aqueous [Ru(HPO4)(H2O)5]⁺, octahedral, doublet, ligand bound by 1 phosphoryl O, protonated at phosphoryl O; ligand, in any protonation state: phosphate | B3LYP-D4/C-PCM with no outer waters | bond length from Ru to the ligand's phosphoryl O: 1.973 Å | shortest bond length from Ru to water: 2.048 Å | longest bond length from Ru to water: 2.097 Å